Simulation summary

r2SCAN gives Ti4SiN2 [Cmcm, orthorhombic] a lowest principal value of ρe-ph at 300 K from the r2SCAN functional of 28.87 μΩ·cm. harmonic phonons in HSE06 (with PBEsol+U's Born charges) gives ZnV3O7 [Pnma, orthorhombic] a first moment of the normalized HSE06 phonon DOS of 408 cm⁻¹, a harmonic ZPVE at the HSE06 level of 75.9 meV per atom, a lowest phonon frequency at cell-doubling wavevectors (HSE06, negative if imaginary) of 30 cm⁻¹, a maximum phonon frequency (HSE06) of 1094 cm⁻¹, a per-axis RMS thermal displacement of O atoms at 0 K from HSE06 of 0.0585 angstrom and an average O force constant calculated with the HSE06 hybrid functional of 260 N/m. Boltzmann equation in r²SCAN gives Ga2GeS [I-42d, tetragonal] a fractional contribution of intermode tunnelling to κph at T = 300 K from the phonon Boltzmann equation in r2SCAN of 2.18 %, a r2SCAN Boltzmann-transport lattice thermal conductivity anisotropy (highest/lowest direction) at 300 K of 1.00, a lowest directional κL at 300 K (r2SCAN, phonon BTE) of 9.35 W m⁻¹ K⁻¹, an average frequency-normalised phonon linewidth at 300 K (Boltzmann transport, r2SCAN) of 1.60 % and an orientationally averaged κ_lat at 300 K from r2SCAN of 9.36 W m⁻¹ K⁻¹. strained cells' levels (r²SCAN, without spin-orbit coupling) predicts that La4In4O11 [P1, triclinic] has a deformation potential constant E1 for electrons of 4.4 eV.